Task: estimate the r2SCAN+rVV10 result for BiIn2SnSe4 (No. 10).
Answer: σ_abs/V for a small spherical nanoparticle in water at λ = 400–700 nm 13 μm²/μm³ and σ_abs/V for a small spherical nanoparticle in water at λ = 700–1350 nm 3.8 μm²/μm³

Q: What does DFT (r2SCAN) give for RhPd2Sn4 (No. 12)?
A: The ε_2^inter(3 eV) is 16 and the ε_2^inter(5 eV) is 7.9.

Task: estimate the DFT (r2SCAN) result for EuRh2Si2 (I4/mmm).
Answer: per-atom electron population of the occupied Si(3p) states 2.7 and occupied Si 3p band center relative to the Fermi level -3.74 eV

Task: estimate the DFT (r2SCAN) result for Y2Ir5AlB2 (P4/mbm).
Answer: per-atom electron population of the occupied Y(4d) states 2.2, occupied Y 4d band center relative to the Fermi level -3.64 eV, per-atom electron population of the occupied Ir(5d) states 7.9, occupied Ir 5d band center relative to the Fermi level -3.48 eV, per-atom electron population of the occupied Al(3p) states 2.3 and occupied Al 3p band center relative to the Fermi level -3.95 eV

Q: What does r2SCAN+rVV10 give for C8H13NO3S (No. 4)?
A: The principal EFG component V_zz at the N site is -8.96 ×10²¹ V/m², the electric field gradient asymmetry η at the nitrogen nucleus is 0.33, the magnitude of the N quadrupole coupling constant is 4.43 MHz, the highest pure quadrupole resonance frequency of nitrogen is 3.69 MHz, the principal EFG component V_zz at the S site is -17.6 ×10²¹ V/m² and the electric field gradient asymmetry η at the sulfur nucleus is 0.98.

Task: estimate the DFT (r2SCAN) result for CaMgNi4 (No. 216).
Answer: Curie temperature T_C 192 K, mean-field critical temperature 231 K, Curie-Weiss temperature θ_CW 231 K and energy width of the spin-wave spectrum 507 meV

Q: What does DFT (r2SCAN) give for Y2Mg7 (No. 166)?
A: The average QTAIM atomic volume of Y is 23.9 Å3 and the average QTAIM atomic volume of Mg is 20.4 Å3.

Q: What does r2SCAN+U give for Na2CaNpBr8 (No. 10)?
A: The average QTAIM atomic volume of Na is 10.0 Å3, the average QTAIM atomic volume of Ca is 14.2 Å3, the average QTAIM atomic volume of Np is 19.7 Å3 and the average QTAIM atomic volume of Br is 42.8 Å3.

Task: estimate the DFT (r2SCAN) result for Mg9Si5 (No. 176).
Answer: K_0 62 GPa

Task: estimate the r2SCAN+rVV10 result for Ba2NpSnS6 (No. 14).
Answer: fully spin-polarised energy range at the top of the valence band 0.53 eV and E_CBM(opposite spin) − E_CBM 0.27 eV

Q: What does DFT (r2SCAN) give for YSc3 (No. 187)?
A: The atomic volume is 27.1 Å3/atom.

Q: What does hybrid DFT (HSE06) give for NaGa2I8 (C2/m)?
A: The computed band gap E_g is 0.00 eV.

Q: What does DFT (r2SCAN) give for Co2Si3 (P-4c2)?
A: The average QTAIM atomic volume of Co is 11.9 Å3 and the average QTAIM atomic volume of Si is 11.9 Å3.

Q: What does DFT (r2SCAN) give for NbRu6Al5 (No. 65)?
A: The reflection dip wavelength λ_dip is 690 nm and the dip reflectance is 33 %.

Q: What does r2SCAN+U give for Ac2ScVO6 (No. 14)?
A: The formation energy from the elements is -3.58 eV per atom.

Q: What does DFT (r2SCAN) give for ZrPd9Te2 (No. 123)?
A: The average QTAIM atomic volume of Zr is 12.2 Å3, the average QTAIM atomic volume of Pd is 16.4 Å3 and the average QTAIM atomic volume of Te is 19.9 Å3.